DFT results

A (001)-oriented surface of CuAu-I ordered InGaAs2 (space group P-4m2) (outermost layer a half-occupied layer of In, subsurface As, from the bulk band edges) was studied in r2SCAN+rVV10, where its ionization potential equals 4.53 eV.